DFT results

gas-phase ion-pair formation e⁻ + Zn(tBu)2 → Zn(tBu)⁻ + tBu⁺ + e⁻ / PBE0-D3(BJ)//ωB97X-D3(BJ) (remark: not checked against measurements) / thermochemical threshold energy at 0 K 8.12 eV
gas-phase dissociative electron attachment e⁻ + MgEt(OH) → MgEt + OH⁻ / CCSD(T)//ωB97X-D3(BJ) (remark: not checked against measurements) / thermochemical threshold energy at 0 K 3.03 eV
gas-phase dissociative electron attachment e⁻ + TeH(NHMe) → Te(NHMe) + H⁻ / CCSD(T)//ωB97X-D3(BJ) (remark: not checked against measurements) / thermochemical threshold energy at 0 K 1.86 eV
gas-phase dissociative electron attachment e⁻ + CuCp2 → CuCp + Cp⁻ / r2SCAN-D4//ωB97X-D3(BJ) (remark: not checked against measurements) / thermochemical threshold energy at 0 K 0.76 eV